First-principles data

PET-OMAD-S (machine-learned potential) predicts that Hf3BN2 (Immm) has a volume per atom of 12 Å3/atom.

GAM gives CrIr (P4/mmm) (remark: doubtful: a missing or small moment may come from starting with too little spin, or none) a bulk elastic modulus of 287 GPa.

PET-MAD-S 1.6 (machine-learned potential) predicts that TaW4Cr4 (I4/mmm) has a volume per atom of 14 Å3/atom.

HSE06 gives CrAg3Se4 (P-43m) a maximum atom-resolved spin moment of 2.597 Bohr magnetons.